(100) AuTaHf surface [P4/nmm, #129], 8.6 Å thick by optB88-vdW => work function Φ 4.07 eV
(110) SnOsNbLi surface [F4̄3m, #216], 6.7 Å thick by DFT-HSE06 => work function Φ 3.98 eV